First-principles data

A surface Mo atom (bonded to O and 10 Mo, and to Cl of the adsorbate; 1.1 Å below the adsorbate-free surface's top heavy atom; one of 2 alike) beside intact adsorbed HfCl4 on Mo(110)-(2×1)-O (θ = 1/2, 3-fold hollow sites) (adsorbed at a surface density of 0.89 × 10¹⁴ per cm²) was studied in RPBE ΔSCF on r2SCAN+rVV10 geometries (remark: its lab check passed, but had no case like this; at best metastable, as a reacted form is lower), where its BE(Mo 3d5/2) relative to the Fermi edge with single-line experimental calibration equals 227.96 eV and its Mo 3d5/2 chemical shift referenced to the substrate's own Mo 3d5/2 line equals 0.07 eV.